Simulation summary

2×1-reconstructed Si0.5Ge0.5(100) surface, one H per dimer atom, etch step (*Si)2(*SiH)GeF + HF(g) + H2O(g) → (*Si)2GeF2 + *SiH2 + H2O(g) (HF breaking the Ge-Si dimer bond, with H2O as the proton's relay), at a site where one Ge atom starts bonded to F at 1.76, Si at 2.40, Si at 2.41, Si at 2.45 Å, 1.22 nm² cell | r2SCAN+rVV10 (remark: this method missed its lab check on barriers; one random arrangement of the alloy) | activation energy from the adsorbed state 1.51 eV | TS energy relative to separated reactants 0.52 eV | barrier for the reverse step, starting from the adsorbed products 1.61 eV
non-crystalline In–Ga–Zn oxide with [In]:[Ga]:[Zn] = 4:2:3, Ga atom (neighbours O at 1.82, 1.91 and 1.95 Å; H at 1.57 Å; nearest metal Zn at 2.97 Å; 1.57 Å from the defect) at an O vacancy holding one H (charge -1; as H on metal; the missing O was bonded to 1 In, 1 Ga and 1 Zn; nearest metals Zn at 1.8 Å, In at 1.8 Å, In at 2.8 Å, In at 2.9 Å and Ga at 3.1 Å) | HSE06 on r2SCAN geometries (remark: such values missed their lab check; a learned potential made the glass; metals trap two of the electrons, and in HSE06 such forms are almost never as stable as charge +1) | C_Q(⁷¹Ga) -25.0 MHz | η (EFG) 0.80
Si(100)-(2×1) passivated with one H per dimer atom (two per dimer), etch step (*Si)2(*SiH)GeF + HF(g) + H2O(g) → (*Si)2GeF2 + *SiH2 + H2O(g) (HF breaking the Ge-Si dimer bond, with H2O as the proton's relay; Ge in place of the reacting Si atom), 1.18 nm² cell | ωB97M-V//r2SCAN+rVV10 (remark: not checked against measurements) | ΔE_co-ads of the two molecules prior to reaction (negative means binding) -0.90 eV | energy of the separated products relative to the separated reactants -0.75 eV | energy change from the separated reactants to the products as adsorbed, desorption not included -1.08 eV | desorption energy (E_des) of the gas-phase product 0.33 eV
hexagonal ruthenium metal [P63/mmc, no. 194], freestanding 2.99 nm (0001) film, 14 atomic layers | RPBE on rescaled r2SCAN geometries | DOS at E_F 1.01 states/(eV atom)
bare Co(0001), surface Co atom (bonded to 9 Co, and to F of the adsorbate; level with the adsorbate-free surface's top heavy atom; one of 6 alike) beside reacted ClF3 (split into Cl (on Co) and 3 × F (on Co)), coverage 1.19 per nm² | r2SCAN on r2SCAN+rVV10 geometries (remark: other products may be lower) | Co Bader charge (ground state) 0.20 e | final-state Bader charge of Co, including the core-hole charge 0.06 e | local spin moment m_s(Co) in the ground state 1.96 μ_B | local spin moment of Co in the presence of the core hole 0.61 μ_B | difference between the highest and lowest initial-state Co 2p3/2 shifts of like atoms 0.06 eV
SiHCH3* on Si-terminated CoSi2(111) | optB88-vdW//rev-vdW-DF2 (remark: the same calculation in rev-vdW-DF2 missed its lab check) | E_form (ref. CH4(g), SiH4(g), H2(g)) -0.57 eV
α-cristobalite SiO2(101) with single silanols (one OH per surface Si) at 4.9 per nm², reaction O-Ru(C5H5)* + HCOOH → O-Ru(O2CH)* + CpH (co-reactant's ligand exchange; following O-H* + RuCp2 → O-Ru(C5H5)* + CpH; the grafted Ru is bonded to one O and one OH of the surface), 1.63 nm² cell | r2SCAN+rVV10 (remark: not checked against measurements) | ΔE_ads before reaction (negative if bound) -1.04 eV
layer of O adatoms on Si-terminated PtSi (011) (axes b < a < c), 1.58 nm² cell | rev-vdW-DF2 (remark: not checked against measurements; the surface itself rearranges; may be far too high, as forms that rebuild the surface were set aside) | average formation energy per adsorbate with respect to O2 gas, 7.6 adsorbates/nm² -2.95 eV | average formation energy per adsorbate with respect to O2 gas, 10.8 adsorbates/nm² -2.82 eV
Ca-doped polar orthorhombic ZrO2 (Pca2₁) with Ca on 3.12% of cation sites and charge-compensating vacancies on 1.56% of O sites, (001) film at +3% biaxial strain, one quasi-random Zr31CaO63 cell, uniform polarization reversal with oxygen crossing the cation planes, through Pbcm | GGA-PBEsol (remark: the same calculation in r2SCAN+rVV10 missed its lab check; real films switch at far lower fields) | intrinsic coercive field for forward switching, from the steepest slope of the energy path 14.5 MV/cm | intrinsic coercive field from the maximum slope of the switching path, backward 14.4 MV/cm
cubic GaAl3P4 [P-43m, no. 215], molybdenum dopant on an aluminum site (Mo_Al), an ordered alloy | r2SCAN with HSE06 band edges (remark: less sure for a partly filled d or f shell) | E(1+/0) - E_VBM 1.37 eV | E_CBM - E(1+/0) 0.94 eV | E(0/1-) - E_VBM 2.05 eV | E_CBM - E(0/1-) 0.26 eV
freestanding ZrO2 membrane with (-101) faces and 8 cation layers, derived from the monoclinic P21/c polymorph, 1×2 cell, bare | r2SCAN+rVV10 (remark: not checked against measurements) | surface energy γ (mean of both faces) 1.65 J/m² | excess energy over the monoclinic bulk crystal (space group P21/c) 456.6 meV per cation | size of the vacuum-level shift from one face to the other 0.00 eV
isolated system of one neutral titanium atom and one neutral iron atom, lowest electronic state found, classical scattering by the repulsive part of the potential, Fe striking Ti at rest, by laboratory energy | scalar-relativistic r2SCAN (remark: not checked against measurements) | stopping cross section due to elastic nuclear collisions at 217 eV 298 eV Å² | stopping cross section due to elastic nuclear collisions at 650 eV 569 eV Å² | stopping cross section due to elastic nuclear collisions at 2167 eV 1060 eV Å² | stopping cross section due to elastic nuclear collisions at 6500 eV 1610 eV Å²
amorphous Si3N4 with 4.3 NH2 and 4.3 NH per 100 Å² of surface, MoCl5 adsorbed on a full inhibitor layer of trichloro(propyl)silane (bound by Si(nPr)Cl3 + H* → SiC3H7Cl2* + HCl; 2.6 per nm²), less one molecule per cell,, 1.16 nm² cell | transition-state theory on optB88-vdW//r2SCAN+rVV10 (remark: not checked against measurements; one patch of a glass that a learned potential made; the slab has a lower form; with estimated vibrations) | log10 of the rate constant for non-dissociative desorption in s⁻¹ at 250 °C 11.7
pristine Mo(110), surface Mo atom (bonded to 10 Mo, and to 2 C of the adsorbate; 0.2 Å above the adsorbate-free surface's top heavy atom; one of 2 alike) beside intact adsorbed tricarbonyl(1,3-cyclohexadiene)ruthenium, coverage 0.89 per nm² | r2SCAN ΔSCF on r2SCAN+rVV10 geometries (remark: its lab check passed, but had no case like this) | E_B(Mo 3d5/2) (E_F = 0, calibrated to one experimental line) 227.91 eV | Mo 3d5/2 CLS relative to the substrate component 0.01 eV | initial-state Mo 3d5/2 chemical shift referenced to the substrate signal 0.16 eV | final-state contribution to the Mo 3d5/2 core-level shift relative to the substrate peak -0.15 eV
isolated system of one neutral zinc atom and one neutral hafnium atom, lowest electronic state found, the interaction energy over the bare nuclei's repulsion | scalar-relativistic r2SCAN (remark: not checked against measurements) | interatomic screening function at 0.35 Å separation 0.0860 | interatomic screening function at 0.4 Å separation 0.0661 | interatomic screening function at 0.45 Å separation 0.0518 | interatomic screening function at 0.5 Å separation 0.0413 | interatomic screening function at 0.6 Å separation 0.0265 | interatomic screening function at 0.7 Å separation 0.0168
bare W(110), reaction C2H3O2* → CH3* + CO2 at a full inhibitor layer of acetic acid (bound by AcOH → C2H3O2* + ½ H2; 7.4 per nm²), 1.48 nm² cell | r2SCAN+rVV10 (remark: this method missed its lab check on layers' densities and losses) | energy change of reaction, with the products still adsorbed 2.95 eV | reaction energy including product desorption 2.97 eV | product desorption energy 0.02 eV
gaseous Ru(acac)2(CO)2⁻, doublet, anion of: bis(acetylacetonato)dicarbonylruthenium | ωB97X-D3(BJ) | shortest Ru–O bond length (central atom to ligand) 2.143 Å | largest Ru–O separation between centre and ligand 2.435 Å | centre-to-ligand Ru–C distance 1.835 Å | bond angle ∠(C–Ru–C) 89 degrees | smallest carbon–ruthenium–oxygen angle 92 degrees | θ_max(C–Ru–O) 177 degrees
isolated system of one neutral nitrogen atom and one neutral aluminum atom, lowest electronic state found | scalar-relativistic r2SCAN | highest occupied molecular orbital (HOMO) energy at r = 0.07 Å -2.31 eV | highest occupied molecular orbital (HOMO) energy at r = 0.1 Å -2.29 eV | highest occupied molecular orbital (HOMO) energy at r = 0.125 Å -2.01 eV | highest occupied molecular orbital (HOMO) energy at r = 0.15 Å -2.73 eV | highest occupied molecular orbital (HOMO) energy at r = 0.2 Å -10.08 eV | highest occupied molecular orbital (HOMO) energy at r = 0.25 Å -9.12 eV
the aqueous cleavage of the Si-N bond of Si(NH2)(OH)2-NH2 (a cluster model of silicon nitride) by HF with H3O⁺, 3 further explicit waters, etchant at 1 mol/L, its parts already together, associative path | PBE0-D3(BJ)/SMD//B3LYP-D4 (remark: this method missed its lab check) | ΔG_RC relative to isolated reactants (T = 25 °C) -28.4 kJ/mol | Gibbs free energy of the first transition state (Si-O bond formation) relative to the separated reactants at 25 °C -11.5 kJ/mol | ΔG of the first intermediate (adduct) vs. separated reactants at 25 °C -38.9 kJ/mol | ΔG‡ of TS2 (2 H transfers) measured from the separated reactants at 25 °C -30.8 kJ/mol | ΔG(separated reactants → adduct Int2) at 25 °C -87.9 kJ/mol | relative Gibbs energy of transition state 3 (Si-F formation and 3 H transfers, separated reactants = 0, 25 °C) -39.5 kJ/mol
Al-terminated θ-CuAl2(110)/Al2-terminated θ-CuAl2(110) interface with 27.8 × 10¹⁴ O atoms/cm², listed from the bottom up, close-packed rows parallel | r²SCAN (remark: this method missed its lab check; an idealized interface; the parted faces rebuild; it has moments that may be an artifact; a lower structure may exist) | minimum work of separation 1.92 J/m²
the reaction Ir(CH2CHCH2)2* → Ir(CH2CHCH2)* + CH2CHCH2* on Ir(211) | harmonic transition-state theory on rev-vdW-DF2 (remark: this method missed its lab check on barriers) | log10(k_1/s⁻¹), forward step, T = 200 °C 10.3 | log10(k_1/s⁻¹), forward step, T = 300 °C 10.7 | log10(k_1/s⁻¹), forward step, T = 400 °C 11.0 | log10(k_rev/s⁻¹) at 300 °C, per site at unit coverages 4.5
rhombohedral indium gallium zinc oxide [R3m, no. 160], sodium dopant on a gallium site (Na_Ga), ordered model, charge -2 | r²SCAN | on-site IFC of Na (softest axis) 7.5 eV/Å² | on-site IFC of Na (intermediate axis) 8.4 eV/Å² | largest eigenvalue of the on-site force-constant matrix of Na 8.4 eV/Å²
V_O with added F near the a-Al2O3/a-InGaZnO4 interface, 5.1 Å into the amorphous Al2O3 from interface 1 | r²SCAN (remark: one site in one model; not checked against measurements) | energy required to remove the F atom to a free neutral atom at fixed defect charge +1 7.37 eV
bare C54-TiSi2(001), surface Ti atom (bonded to 8 Si, and to O of the adsorbate; level with the adsorbate-free surface's top heavy atom) beside intact adsorbed EtOH, coverage 0.64 per nm² | PBEsol ΔSCF on r2SCAN+rVV10 geometries (remark: its lab check passed, but had no case like this; the thin slab distorts; the surface is metastable, as it has a lower form) | Ti 2p3/2 CLS relative to the substrate component 0.67 eV